We ran r2SCAN+rVV10 on a shorted capacitor of wurtzite AlN (0001) between W(110) electrodes (8 cation planes thick, bcc W strained to fit the film, abrupt single-domain model, polarized from bottom to top, with one N vacancy in the outermost layer at the bottom interface, one per 42 Å², neutral cell, planes counted from the interface that the polarization points away from) (remark: not checked against measurements) and found that its out-of-plane polar offset Δz(cation–anion) at cation plane 2 is 0.59 Å, its out-of-plane polar offset Δz(cation–anion) at cation plane 3 is 0.60 Å, its out-of-plane polar offset Δz(cation–anion) at cation plane 4 is 0.60 Å, its out-of-plane polar offset Δz(cation–anion) at cation plane 5 is 0.60 Å, its out-of-plane polar offset Δz(cation–anion) at cation plane 6 is 0.60 Å and its out-of-plane polar offset Δz(cation–anion) at cation plane 7 is 0.60 Å. We ran r2SCAN+rVV10 on a short-circuited W(110)/Hf0.5Zr0.5O2(001)/W(110) capacitor with a polar Pca2_1 film (8-cation-plane ordered-alloy film, bcc W electrodes strained to the film's in-plane lattice, abrupt monodomain model, P referenced to cubic fluorite, P pointing up (bottom to top), one O interstitial between cation planes 3 and 4 counted from the bottom, 1 per 79 Å², charge-neutral supercell, layers numbered from the interface P points away from) (remark: not checked against measurements) and found that its out-of-plane polar offset Δz(cation–anion) at cation plane 2 is 0.29 Å, its out-of-plane polar offset Δz(cation–anion) at cation plane 3 is 0.27 Å, its out-of-plane polar offset Δz(cation–anion) at cation plane 4 is 0.30 Å, its out-of-plane polar offset Δz(cation–anion) at cation plane 5 is 0.31 Å, its out-of-plane polar offset Δz(cation–anion) at cation plane 6 is 0.31 Å and its out-of-plane polar offset Δz(cation–anion) at cation plane 7 is 0.32 Å. When a short-circuited Mo(110)/Hf0.5Zr0.5O2(001)/Mo(110) capacitor with a polar Pca2_1 film (8-cation-plane ordered-alloy film, bcc Mo electrodes strained to the film's in-plane lattice, abrupt monodomain model, P referenced to cubic fluorite, P pointing up (bottom to top), one H interstitial between cation planes 4 and 5 counted from the bottom, 1 per 79 Å², charge-neutral supercell, layers numbered from the interface P points away from) is calculated with r2SCAN+rVV10 (remark: not checked against measurements), the out-of-plane polar offset Δz(cation–anion) at cation plane 2 is 0.24 Å, the out-of-plane polar offset Δz(cation–anion) at cation plane 3 is 0.25 Å, the out-of-plane polar offset Δz(cation–anion) at cation plane 4 is 0.27 Å, the out-of-plane polar offset Δz(cation–anion) at cation plane 5 is 0.33 Å, the out-of-plane polar offset Δz(cation–anion) at cation plane 6 is 0.33 Å and the out-of-plane polar offset Δz(cation–anion) at cation plane 7 is 0.33 Å. We ran r2SCAN+rVV10 on a shorted capacitor of polar (Pca21) ZrO2 (111) between Ru(0001) electrodes (6 cation planes thick, hcp Ru strained to fit the film, abrupt single-domain model, polarization counted from cubic fluorite, with 1/2 O removed and 1/2 F added for each outermost cation at its top interface, polarized away from the top interface, planes counted from the interface that the polarization points away from) (remark: not checked against measurements) and found that its out-of-plane polar offset Δz(cation–anion) at cation plane 2 is 0.19 Å, its out-of-plane polar offset Δz(cation–anion) at cation plane 3 is 0.19 Å, its out-of-plane polar offset Δz(cation–anion) at cation plane 4 is 0.19 Å, its out-of-plane polar offset Δz(cation–anion) at cation plane 5 is 0.19 Å and its out-of-plane polar offset Δz(cation–anion) at cation plane 6 is 0.24 Å.